Calculated properties

potassium scandium hydride K3ScH6 in C2/m, no. 12 / hybrid DFT (HSE06) / cell volume per atom 18.2 A^3/atom
HfNiP in Pnma, (010) surface, 5.5 Å film / DFT (r2SCAN) / N(E) within ~0.2 eV of EF 0.683 states/eV per atom
ordered LaTe0.75S0.25 (11-20) in R-3m, no. 166, 10.9 Å film / DFT (r2SCAN) / WF 2.58 eV
Rb-Na-Tl-Bi compound RbNaTlBi in R3m, no. 160, (11-20) face, 5.3 Å film / hybrid DFT (HSE06) / computed energy band gap 0.96 eV
ordered Zr0.75Ti0.25O2 in Cmmm, no. 65 / rigid-ion Morse (force field) / cell volume per atom 12.2 A^3/atom
ilmenite-type LiNbO3 in R-3, no. 148, P_O center, 1 in 24 / DFT (PBEsol) / total spin magnetic moment of the cell 1 μ_B / maximum spin magnetic moment on a single atom 0.379 μ_B
RbCaCO3F in P-6m2, no. 187 / DFT (PBEsol) / bulk modulus B0 56 GPa
Nb2Mo2AlC3 in P63/mmc / SevenNet-l3i5 (machine-learned potential) / Hill shear modulus 93.34 GPa / VRH-averaged elastic modulus E 241.5 GPa / stiffness matrix element C11 323.7 GPa / stiffness matrix element C12 123.8 GPa / stiffness matrix element C13 154.1 GPa / stiffness matrix element C33 248.9 GPa